CuNaCl2 (R-3m, No. 166) / r2SCAN / effective mass of electrons 0.35 m_0
HfGeTi2O8 (Pmm2, No. 25), under biaxial strain of -3% in the (001) plane / rVV10 / effective mass of electrons 0.59 m_0
ordered MgS0.8Se0.2 (Cm, No. 8) / PBEsol / effective mass of electrons 0.24 m_0
demicheleite-(Cl) (BiSCl) (Pnma), -1% biaxial strain in the (001) plane / r2SCAN / effective mass of electrons 0.61 m_0
Li8SrMgB4O12 (P2/m) / PBE+D3(BJ) / effective mass of electrons 0.58 m_0
ZrPtS2Se2, sheet, +1.6% biaxial strain in its plane / PBE (remark: doubtful: the k-points may have missed a band edge, or a crossing of bands) / effective mass of electrons 0.43 m_0
MgSiO3 (Cm, No. 8) / PBEsol / effective mass of electrons 0.39 m_0
AgTlTeO3 (Iba2), +2.25% shear strain between [100] and [010] / rev-vdW-DF2 / effective mass of electrons 0.58 m_0
wurtz-stannite SnCdLi2S4, under biaxial strain of +3.6% in the (001) plane / rev-vdW-DF2 / effective mass of electrons 0.25 m_0
cubic spinel Al2ZnS4, -0.8% axial strain in the [110] direction / PBE+rVV10L / effective mass of electrons 0.38 m_0
Zn2GeSiN4 (Pc, No. 7) / r2SCAN / effective mass of electrons 0.27 m_0
SnTiBa2O6 (P4/mmm, No. 123), +2% axial strain in the [001] direction / r2SCAN+rVV10 / effective mass of electrons 0.39 m_0